DFT results

TlPO4 (Cmcm)
functional: DFT (r2SCAN)
number of electrons in occupied 2p states per O atom: 5.0
occupied O 2p band centre relative to the VBM: -2.89 eV